First-principles data

Ag2Au3Zn3(112) slab in Immm by DFT-r2SCAN -> surface energy σ 0.95 J/m2
Ga8BiAs7(111) slab in F-43m by DFT-r2SCAN (remark: may be polar) -> surface energy σ 0.89 J/m2
scandium digermanide (ScGe2) in Cmcm, (010) face by DFT (LDA) -> surface energy σ 1.44 J/m2
V5Te8(010) slab in C2/m by DFT-r2SCAN -> surface energy σ 0.50 J/m2
pyrite-type GeN2(100) slab by DFT-r2SCAN -> surface energy σ 1.89 J/m2
Be2PbSiP4(001) slab in I-4 by DFT-r2SCAN -> surface energy σ 0.84 J/m2
Sc3SnO(001) slab in P4/mbm by DFT-r2SCAN -> surface energy σ 1.08 J/m2
Bi2ScS4Br(20-1) slab in C2/m by r2SCAN+rVV10 -> surface energy σ 0.37 J/m2
Sc8CoCu2(201) slab in C2/m by DFT-r2SCAN -> surface energy σ 1.33 J/m2
CdGa4Sb4Se(11-20) slab in R3m by DFT-r2SCAN -> surface energy σ 0.52 J/m2
Ag2HgGeTeSe3 in P1, (010) surface by r2SCAN+rVV10 -> surface energy σ 0.39 J/m2
ZnTi5N6(10-1) slab in C2/m by DFT-r2SCAN -> surface energy σ 1.33 J/m2